PBE0-D3(BJ)//ωB97X-D3(BJ) gives gaseous SrI2 (name: strontium diiodide) (remark: not checked against measurements) an IE_v of 8.57 eV, an adiabatic ionization potential with rearrangement of the cation of 8.04 eV and an adiabatic electron affinity Eea of 1.32 eV.
B2GP-PLYP-D3(BJ)//ωB97X-D3(BJ) predicts that gaseous IrClBr (name: bromochloroiridium) (remark: not checked against measurements) has an IE_v of 9.69 eV, a vertical electron affinity (VEA) of 3.00 eV, an adiabatic electron affinity Eea of 3.11 eV and a VDE of the anion of 3.24 eV.
PBE0-D3(BJ)//ωB97X-D3(BJ) gives gaseous SnMeF3 (name: trifluoro(methyl)tin) (remark: not checked against measurements) an IE_v of 12.36 eV, an ionization energy (adiabatic) of 11.41 eV, a vertical electron affinity (VEA) of 0.36 eV, an adiabatic electron affinity Eea of 1.35 eV and a VDE of the anion of 3.04 eV.
CCSD(T)//ωB97X-D3(BJ) gives gaseous SiH2(OtBu) (name: (tert-butoxo)dihydridosilicon) (remark: not checked against measurements) an IE_v of 7.68 eV, an ionization energy (adiabatic) of 6.64 eV, a vertical electron affinity (VEA) of 0.49 eV, an adiabatic electron affinity Eea of 1.25 eV and a VDE of the anion of 1.93 eV.